DFT results

## aqueous [Cr(C6H5O7)(OH)(H2O)2]⁻, octahedral, quartet, ligand bound by 1 alcohol O and 2 carboxyl O, protonated at carboxyl O; ligand, in any protonation state: citrate
ωB97M-V/SMD//B3LYP-D4 with no outer waters results
Wiberg bond order from Cr to the ligand's alcohol O: 0.51
lowest Wiberg bond order from Cr to the ligand's carboxyl O: 0.34
highest Wiberg bond order from Cr to the ligand's carboxyl O: 0.41
Wiberg bond order from Cr to hydroxide: 0.57
lowest Wiberg bond order from Cr to water: 0.25
highest Wiberg bond order from Cr to water: 0.26